First-principles data

With r2SCAN, we obtain for IrB (iridium boride) [Cmcm, no. 63] a ħω_max of 88 meV. Calculations on LaMg3Sb3 [R-3] with r²SCAN+rVV10 yield a highest lattice vibrational frequency of 276 cm⁻¹, an arithmetic mean of the phonon frequencies of 150 cm⁻¹, a Debye temperature ΘD based on the mean phonon frequency ⟨ω⟩ of 288 K, a width of the largest phonon bandgap of 37 cm⁻¹, a zero-point vibrational energy of 27.9 meV atom⁻¹ and a specific isochoric heat capacity cv at T = 298 K of 0.287 kJ/(kg K).